Crystal; System; Method; Remark; Nearest-neighbour H_ads–Ti_surf distance [Å]; Nearest-neighbour H_ads–Al_surf distance [Å]
atomic H adsorbed on Al-terminated γ-TiAl(110) precovered with 3.7 CH3CH(CH3)O per nm²; 1.37 nm² cell; rev-vdW-DF2; the search may have missed a lower arrangement of the layer; 1.91; 1.93